Within GGA-PBEsol, a Sb substitutional on Te (next to 2 Cd, 1 Mg and 1 Zn) in Mg2CdZnTe4 (#8) (1 of 16 replaced) (remark: doubtful) is found to have a net spin moment of the cell of 0.108 μB and a largest spin moment on one atom of 0.023 μB. Within r2SCAN meta-GGA, a (110)-oriented surface of Ca2ZnGa6 (#12) (film thickness 20.1 Å) is found to have a mean distance to the nearest neighbour of 2.705 Å, a distance between the film's outermost nuclei of 19.36 Å and a shortest distance between two atoms of 2.537 Å.